Within vdW-DF, Au6SrSi (R-3m) is found to have a density of states within about 0.2 eV of the Fermi level of 0.328 states/eV per atom.